Within B3LYP-D4/C-PCM, the fifth transition state in the aqueous oxidation of the Ge-Si bond of Ge(OH)3-SiH3 (a cluster model of SiGe) by H2O2 with F⁻ (3 further explicit waters, etchant at 1 mol/L, its parts already together, multistep oxidation; at this point: Ge-O forms, O-O breaks and H transfer) is found to have a Ge-Si bond distance (bond to the leaving group) of 4.776 angstrom, an imaginary frequency (absolute value) of 460 cm-1, a r(Ge–O, forming) of 2.313 angstrom and a bond angle between the attacking and departing groups of 15 deg.